Computed values

GaInLi2Se2Te2 (C2, no. 5)
functional: SevenNet-l3i5 (machine-learned potential)
volume: 29.0 Å³/atom

Mg2V2O7 (magnesium pyrovanadate) (P-1, no. 2)
functional: DFT-HSE06
calculated band gap: 4.22 eV

C2Cl3N (P2_1/c, no. 14), under 1.5 GPa
functional: rVV10
calculated smallest direct gap: 3.817 eV

NbS3Se5Sn3 (P3m1, no. 156), under 1 GPa
functional: rev-vdW-DF2
volume: 22.6 Å³/atom

Al3GeNa4 (Pmm2, no. 25)
functional: PET-OMAD-S (machine-learned potential)
remark: without LO-TO splitting
highest zone-center phonon frequency: 334 cm-1

Al2CoNi3 (Pmmm, no. 47), parallel magnetic moments
functional: MS0
largest spin moment on one atom: 1.779 μB

AlOs4 (I4/m, no. 87)
functional: PET-OMat-S (machine-learned potential)
bulk modulus: 285 GPa

CCuNb2S2 (P3m1, no. 156)
functional: SevenNet-0 (machine-learned potential)
elastic constant C44: 34.99 GPa
Poisson's ratio (Hill average): 0.366
longitudinal speed of sound in a polycrystal: 5.881 km/s
transverse speed of sound in a polycrystal: 2.703 km/s
elastic Debye temperature: 368.8 K

KRbSe5 (Cm, no. 8)
functional: DFT-HSE06
remark: doubtful: it includes the strain energy of another functional's geometry
formation energy: -0.60 eV/atom

C8H12O4 (P-1)
functional: DD-r²SCANH
calculated band gap: 7.47 eV

AlCu3In2Y3 (Ama2, no. 40)
functional: MACE-MPA-0 (machine-learned potential)
bulk modulus: 77 GPa

Al3Se2Te (C2/m, no. 12)
functional: PET-OMat-S+D3(BJ) (machine-learned potential)
volume: 26.6 Å³/atom

AsMnNi2 (P4/mmm, no. 123)
functional: DFT-r2SCAN
calculated band gap: 0.00 eV

NbS5Te3W3 (P3m1, no. 156), (0001)-plane biaxial strain: -1.5%
functional: TM
density of states within about 0.4 eV of the Fermi level: 0.316 states/eV per atom

As2Cd2Sr (P-3m1, no. 164), uniaxial strain ∥ [0001]: +1.6%
functional: SevenNet-0 (machine-learned potential)
lowest optical phonon at the zone centre (negative if imaginary): 51.45 cm⁻¹

AgCo4Ir (P4/mmm, no. 123)
functional: DFT-r2SCAN
volume: 12.7 Å³/atom

GeHf2O8Si (P-4m2, no. 115), (001)-plane biaxial strain: +1.5%
functional: mBJ
mean electron effective mass: 0.70 m_e

O4SeSr5 (C2/m, no. 12)
functional: DFT-PBEsol
remark: doubtful
mean electron effective mass: 0.35 m_e

AuI4Tl (C2/m, no. 12)
functional: DFT-HSE06
mean electron effective mass: 0.37 m_e

CaCu2Se3SiTe (Cm, no. 8), Cm chemical order, 44% hetero-pairs
functional: PET-MAD-S 1.6 (machine-learned potential)
remark: doubtful
transverse speed of sound in a polycrystal: 1.631 km/s
elastic Debye temperature: 189.2 K

MoRu5 (Cmmm), at 1.5 GPa
functional: vdW-DF-cx
density of states within about 0.2 eV of the Fermi level: 1.106 states/eV per atom

MgCdY6Al4 (P4/mmm)
functional: MS-PBEl
remark: doubtful: it includes the strain energy of another functional's geometry
formation energy: -0.38 eV/atom

IrMnO4 (P2_1, no. 4)
functional: rVV10
net magnetic moment: 0.36 μB/atom

C18H15IF3NO (P1, no. 1)
functional: HSE06+D3(BJ)
remark: doubtful: it includes the strain energy of another functional's geometry
formation energy: -0.26 eV/atom